DFT results

## Y6CuBi2 (space group No. 157)
DFT (PBEsol) results
spin polarization near E_F: -2.21 %
maximum local spin moment: 0.221 μB

## LiCaCoH6, (110)-oriented film, about 9 Å thick, with Br for the outermost H
DFT (PBEsol) results
remark: doubtful
spin polarization near E_F: 2.76 %
maximum local spin moment: 0.411 μB

## Fe3Ir (100) (space group No. 59), 6.0 Å film
r2SCAN meta-GGA results
spin polarization near E_F: -51.19 %
maximum local spin moment: 3.197 μB

## Co2Ag2Cu (11-20) (space group No. 160), 5.3 Å film
r2SCAN meta-GGA results
remark: doubtful
spin polarization near E_F: -43.29 %